| formula | case | functional | pull-back force on Fe at 13.22 fs [eV/Å] | pull-back force on Fe at 24.24 fs [eV/Å] | pull-back force on Fe at 39.38 fs [eV/Å] | pull-back force on Fe at 54.33 fs [eV/Å] | pull-back force on Fe at 76.26 fs [eV/Å] | pull-back force on Fe at 103.95 fs [eV/Å] |
|---|---|---|---|---|---|---|---|---|
| Fe(100) without adsorbates | recoil ejection of Fe from the surface, Fe PKA (outermost, 9 Fe–Fe bonds to the surface), E_PKA = 5.865 eV at 0° to the outward normal, 0.65 nm² cell, 0 K, 1 trajectory | r2SCAN molecular dynamics | 1.84 | 2.38 | 2.15 | 1.76 | 1.21 | 0.73 |